Computed values

According to r2SCAN meta-GGA, Y11CrF36 (#1) has a shear modulus μ of 45 GPa and a Young's modulus E of 120 GPa.

According to r2SCAN meta-GGA, Ni15Cu4Ga (#123) has a bulk modulus B of 205 GPa.

According to r2SCANh, CaMg7Ga16Si8As32 (#121) has a net magnetic moment μ of 0.0 μB per atom.

At the r2SCAN meta-GGA level, Ir2Si (#62) shows an E_f of -0.5 eV/atom.

As measured, SiO2 (amorphous) has an electronic permittivity of 2.13. According to r2SCAN meta-GGA, FER-type zeolite SiO2 (#71) has an ion-clamped dielectric constant (r²SCAN) of 1.88.

According to r2SCAN meta-GGA, La2Ir3Al (R-3m) has a lowest formation energy of an A_B + B_A antisite defect pair of 1.22 eV.

According to r2SCAN+rVV10, BaMn2O4 (#11) has a maximum on-site magnetic moment of 3.23 μ_B, a magnetization of 0.00 T and a FM stabilisation energy against the most favourable competing order of -112 meV per magnetic atom.

At the r2SCAN meta-GGA level, Ba2VS4 (#62) shows a V/N of 27 Å3/atom.